Formula & Symmetry & Functional & Result \\
\hline
colemanite (CaB$_3$O$_4$(OH)$_3$·H$_2$O) & - & r2SCAN & mean atoms-in-molecules (AIM) charge on Ca 1.68 e; mean atoms-in-molecules (AIM) charge on H 0.62 e; mean atoms-in-molecules (AIM) charge on B 2.43 e; mean atoms-in-molecules (AIM) charge on O -1.51 e \\
Ag2Hg2I3 & C2/m & r²SCAN+rVV10 & mean atoms-in-molecules (AIM) charge on Ag 0.30 e; mean atoms-in-molecules (AIM) charge on Hg 0.20 e; mean atoms-in-molecules (AIM) charge on I -0.33 e \\
NaLiHgSe2 & C2/m & r²SCAN+rVV10 & mean atoms-in-molecules (AIM) charge on Na 0.85 e; mean atoms-in-molecules (AIM) charge on Li 0.88 e; mean atoms-in-molecules (AIM) charge on Hg 0.36 e; mean atoms-in-molecules (AIM) charge on Se -1.05 e \\
Mg$_2$Ni$_3$IrSi$_4$ & P$\bar{4}$m2, no. 115 & r2SCAN & mean atoms-in-molecules (AIM) charge on Mg 1.66 e; mean atoms-in-molecules (AIM) charge on Ni -0.86 e; mean atoms-in-molecules (AIM) charge on Ir -2.11 e; mean atoms-in-molecules (AIM) charge on Si 0.35 e \\
ScTiSnN & P6$_3$mc, no. 186 & r2SCAN & mean atoms-in-molecules (AIM) charge on Sc 1.53 e; mean atoms-in-molecules (AIM) charge on Ti 1.47 e; mean atoms-in-molecules (AIM) charge on Sn -1.01 e; mean atoms-in-molecules (AIM) charge on N -1.99 e \\
NaClO2 & C2/c & r2SCAN & mean atoms-in-molecules (AIM) charge on Na 0.89 e; mean atoms-in-molecules (AIM) charge on Cl 0.96 e; mean atoms-in-molecules (AIM) charge on O -0.92 e \\
KLiBe$_2$F$_6$ & C2/c, no. 15 & r2SCAN & mean atoms-in-molecules (AIM) charge on K 0.90 e; mean atoms-in-molecules (AIM) charge on Li 0.93 e; mean atoms-in-molecules (AIM) charge on Be 1.79 e; mean atoms-in-molecules (AIM) charge on F -0.90 e \\
Y2Pt4Ge3Sb & P-4m2 & r2SCAN & mean atoms-in-molecules (AIM) charge on Y 1.82 e; mean atoms-in-molecules (AIM) charge on Pt -1.16 e; mean atoms-in-molecules (AIM) charge on Ge 0.20 e; mean atoms-in-molecules (AIM) charge on Sb 0.39 e \\
HfZrIrPd & F$\bar{4}$3m, no. 216 & r2SCAN & mean atoms-in-molecules (AIM) charge on Hf 1.67 e; mean atoms-in-molecules (AIM) charge on Zr 1.66 e; mean atoms-in-molecules (AIM) charge on Ir -2.14 e; mean atoms-in-molecules (AIM) charge on Pd -1.19 e \\
Cu$_2$InRuO$_6$ & C2/c, no. 15 & r²SCAN+U & mean atoms-in-molecules (AIM) charge on Cu 1.19 e; mean atoms-in-molecules (AIM) charge on In 1.96 e; mean atoms-in-molecules (AIM) charge on Ru 2.14 e; mean atoms-in-molecules (AIM) charge on O -1.08 e \\
ZrIr$_7$ & Fm$\bar{3}$m, no. 225 & r2SCAN & mean atoms-in-molecules (AIM) charge on Zr 1.84 e; mean atoms-in-molecules (AIM) charge on Ir -0.26 e \\
Sr$_2$NiIn$_2$ & C2/m, no. 12 & r2SCAN & mean atoms-in-molecules (AIM) charge on Sr 1.30 e; mean atoms-in-molecules (AIM) charge on Ni -0.88 e; mean atoms-in-molecules (AIM) charge on In -0.86 e \\
Ga$_3$O$_3$N & R$\bar{3}$m, no. 166 & r2SCAN & mean atoms-in-molecules (AIM) charge on Ga 1.89 e; mean atoms-in-molecules (AIM) charge on O -1.35 e; mean atoms-in-molecules (AIM) charge on N -1.62 e \\
Ti$_2$VO$_5$(OH) & P2$_1$/c, no. 14 & r²SCAN+U & mean atoms-in-molecules (AIM) charge on Ti 2.40 e; mean atoms-in-molecules (AIM) charge on V 2.00 e; mean atoms-in-molecules (AIM) charge on O -1.24 e; mean atoms-in-molecules (AIM) charge on H 0.63 e \\
Ni5GaAl2 & I4/mmm & r2SCAN & mean atoms-in-molecules (AIM) charge on Ni -0.84 e; mean atoms-in-molecules (AIM) charge on Ga 0.32 e; mean atoms-in-molecules (AIM) charge on Al 1.94 e \\
Sc2S & Pnma & r2SCAN & mean atoms-in-molecules (AIM) charge on Sc 0.92 e; mean atoms-in-molecules (AIM) charge on S -1.77 e \\